Simulation summary

Measurements on ZnS (cubic, F-43m) at ambient pressure find a refractive index of 2.36 (polycrystal, at 600 nm, CVD, hot isostatically pressed, multispectral grade). Measurements on ZnS (wurtzite, P63mc) at ambient pressure find a size of the birefringence of 0.02. Measurements on ZnS (zincblende, F-43m) at ambient pressure find an electronic permittivity of 5.14. r2SCAN predicts that ZnS in P63mc (pressurized to 5 GPa) has a lowest q = 0 optical phonon frequency ν_opt (minus sign if imaginary) of 20.09 1/cm, a relative permittivity εr (electronic contribution, averaged over directions) of 5.445, a long-wavelength index of refraction (isotropic average) of 2.333 and a linear birefringence (e-ray index minus o-ray index) of 0.003.